cyclo[C(CCH)CHCHCHCHCH]_ads → cyclo[C(CCH)CCHCHCHCH]_ads + H_ads at the molybdenum (110) surface by RPBE//rev-vdW-DF2 (remark: not checked against measurements) → reaction energy (each species adsorbed separately) 0.20 eV
NiSi(010) (clean surface, Pnma indexing, b = shortest axis), surface Si atom (bonded to 4 Ni and Si, and to C of the adsorbate; 0.1 Å above the adsorbate-free surface's top heavy atom; one of 2 alike) beside intact adsorbed hexafluorobutadiene, adsorbate coverage of 0.89 per nm² by RPBE ΔSCF on r2SCAN+rVV10 geometries (remark: its lab check passed, but had no case like this; the thin slab distorts; the surface is metastable, as it has a lower form; at best metastable, as a reacted form is lower) → core-level Si 2p3/2 binding energy (from the Fermi level, calibrated to one measured line) 99.37 eV, core-level Si 2p3/2 binding-energy shift (relative to the substrate's own line) -0.31 eV
a-InZnO (In:Zn = 1:3), O atom (neighbours Zn at 1.95 Å (which has 4 O), Zn at 2.13 Å (4 O), In at 2.18 Å (5 O), In at 2.30 Å (6 O); 2.21 Å from the defect) at an O vacancy (charge +2; the missing O was bonded to 1 In and 4 Zn; nearest metals Zn at 2.0 Å, Zn at 2.0 Å, In at 2.3 Å, Zn at 2.8 Å and Zn at 2.9 Å) by r2SCAN with half a core hole (remark: such values missed their lab check; a learned potential made the glass) → shift of the onset of the O K-edge absorption (relative to the same atom without the defect) 0.12 eV, shift of the centroid of the O K-edge absorption (relative to the same atom without the defect) 0.02 eV
the gas-phase dissociative electron attachment e⁻ + PtBr(CO) → Pt(CO) + Br⁻ by CCSD(T)//ωB97X-D3(BJ) (remark: not checked against measurements; includes a large, rough spin-orbit shift) → thermochemical threshold energy at 0 K -0.78 eV
non-crystalline In–Ga–Zn oxide with [In]:[Ga]:[Zn] = 1:3:6, Zn atom (bonded to 4 O; 3.76 Å from the defect) at an O vacancy holding two H (charge +2; as one H on metal and a hydroxyl; the missing O was bonded to 1 In, 1 Ga and 2 Zn; nearest metals Ga at 1.9 Å, Zn at 2.0 Å, Zn at 2.2 Å, In at 3.1 Å and Ga at 3.5 Å) by HSE06 on r2SCAN geometries (remark: such values missed their lab check; a learned potential made the glass) → quadrupole coupling C_Q of ⁶⁷Zn -17.7 MHz
alpha-aluminum oxide (space group R-3c), V(O)-V(O) associate, charge +1, spin 1/2, about Ci symmetry, nucleus: Al with 5 O at 1.84 to 1.95 Å, with the most spin, mean of 2 alike by HSE (remark: the isotropic part lacks core polarization) → isotropic ²⁷Al hyperfine coupling a 139 MHz, axial ²⁷Al hyperfine coupling b (A∥ = a + 2b) 11.4 MHz
reaction Si2H6* → SiH3SiH2* + H* on Si-terminated tetragonal MoSi2(112) precovered with 4.0 N(CH3)2 per nm², surface cell area 1.24 nm² by rev-vdW-DF2 (remark: this method missed its lab check on clean surfaces' barriers; the barrier may be too high, as the path starts above the reactants' lowest state; the saddle is mainly another motion than the bond's breaking; it binds differently on the clean surface) → energy of the transition state less that on the clean surface, both relative to the gas 0.67 eV
gaseous IrF5 by PBE0-D3(BJ) → shortest Ir-F distance (centre to ligand) 1.826 Å, longest Ir-F distance (centre to ligand) 1.876 Å, intrinsic atomic orbital charge on the central Ir 2.22 e, Bader charge on the central Ir 2.49 e